Simulation summary

The (010) surface of ZnSnAsP (Cc) (8.1 Å film) was studied in DFT-LDA, where its ionization energy equals 5.22 eV.
The (100) surface of Sn2CGe (Pmn21) (7.8 Å film) was studied in DFT-LDA, where its ionization energy equals 4.66 eV.
Within r2SCAN meta-GGA, the (11-20) surface of GaAlP2 (P3m1) (9.6 Å slab) is found to have an ionization energy of 5.86 eV.
The (11-20) surface of MgHgZn2S4 (P3m1) (5.9 Å slab) was studied in DFT (PBEsol), where its ionization energy equals 6.10 eV.
Within DFT (PBEsol), the (11-20) surface of rhombohedral perovskite caesium germanium chloride (3.9 Å slab) is found to have an ionization energy of 5.70 eV.
The (11-20) surface of Li3AgPCl (R3m) (14.2 Å slab) was studied in HSE06@PBE, where its ionization energy equals 4.92 eV.
A sheet of Ge2SeTe (P21/m) (2 layers) was studied in HSE06@PBE (remark: doubtful: the cells may differ in a second way, such as a distortion that only some of them made, so their differences needn't come from the stated change), where its ionization energy equals 4.32 eV.
Within PBE+D3, the (11-20) surface of ZnGeN2 (zinc germanium dinitride) (R3m) (9.5 Å slab) is found to have an ionization energy of 5.21 eV.